Ag2CuInSe4 (I-42m) by PET-OMAD-S (machine-learned potential) → mean atomic volume 22 Å³ per atom